Calculated properties

monoclinic hafnium(IV) oxide (space group P2<sub>1</sub>/c), Zr-for-Hf substitution paired with the H interstitial, charge -1
functional: r2SCAN meta-GGA
remark: such values missed their lab check
initial-state O 1s core-level binding energy shift relative to the pristine crystal for an atom 3.0 Å from the defect center (higher value of 2 inequivalent site types at that distance): -0.27 eV
initial-state O 1s core-level binding-energy shift relative to the perfect crystal (single atom 3.2 Å from the defect center, lower value of the 2 inequivalent sites at that distance): -0.31 eV
initial-state O 1s core-level binding energy shift relative to the pristine crystal for an atom 3.2 Å from the defect center (higher value of 2 inequivalent site types at that distance): -0.21 eV
initial-state shift in O 1s core-electron binding energy (ΔCEBE) from its perfect-crystal value, for a single atom 3.4 Å from the defect center: -0.14 eV
initial-state shift in O 1s core-electron binding energy (ΔCEBE) from its perfect-crystal value, for a single atom 3.5 Å from the defect center: -0.16 eV
initial-state shift in O 1s core-electron binding energy (ΔCEBE) from its perfect-crystal value, for a single atom 3.9 Å from the defect center: -0.30 eV